DFT results

compound; space group; functional; computed Eg^dir [eV]
tetragonal ZnNiGeO4; P4122, no. 91; HSE06; 3.76